Computed values

compound & case & method & remark & distance of the departing nitrogen atom from the attacked boron atom [Å] & separation between the B under attack and the incoming molecule's O [Å] & distance of the transferred hydrogen atom from the molecule's oxygen atom [Å] & separation between the departing nitrogen and the hydrogen being transferred [Å] \\
\hline
amorphous SiBCN with 8% H (modelled as Si28B24N54C8H10) & reaction B-N + CH3OH → B-OCH3 + H-N of one molecule with one B-N bond, at one 1.46 Å bond picked for a low transition state, with the attacked B bonded to 2 N and 1 C, and the leaving N to 1 B and 2 Si at angles of 109° and 114° to the bond, in the product & r2SCAN+rVV10 & the glass is a bond-switching model; the attacked bond doesn't fully break & 1.72 & 1.44 & 2.35 & 1.03 \\